compound & system & functional & remark & result \\
\hline
HCOOH adsorbed on the (111) face of rhodium with an existing adlayer of 1.9 acac/nm² & 1.57 nm² cell, acac: acetylacetonate & rev-vdW-DF2 & - & adsorbate net charge from Bader charge analysis -0.01 e; change in surface work function after adsorption -0.12 eV; highest harmonic vibrational frequency of the adsorbate 2945 cm⁻¹ \\
CH3CH(CH3)N adsorbed on Al-terminated Ni2Al3(10-11) & - & rev-vdW-DF2 & - & adsorbate net charge from Bader charge analysis -1.69 e; adsorption-induced work function change at a coverage of one adsorbate per 1.21 nm² -0.33 eV; highest harmonic vibrational frequency of the adsorbate 3007 cm⁻¹ \\
N2 on the (111) surface of iridium precovered with 7.8 CO species per nm² & supercell area of 1.03 nm² & rev-vdW-DF2 & - & adsorbate net charge from Bader charge analysis -0.16 e; change in surface work function after adsorption -0.02 eV; highest harmonic vibrational frequency of the adsorbate 2146 cm⁻¹ \\
SiH3CH3/CH3-covered tetragonal MoSi2(112) (Si-terminated, 6.5 CH3/nm²) & supercell area of 1.24 nm² & rev-vdW-DF2 & the surface itself rearranges; the layer rearranges into a lower form than its reference; may include a further rebuilding of the surface & adsorbate net charge from Bader charge analysis 0.00 e; change in surface work function after adsorption 0.06 eV; highest harmonic vibrational frequency of the adsorbate 3026 cm⁻¹ \\